Bi2CdSe2Te2 (space group C2), cell parameters taken from CdIn2Te2Se2 by r²SCAN => frequency of the lowest Γ-point optical mode (negative values denote imaginary frequencies) -29.80 1/cm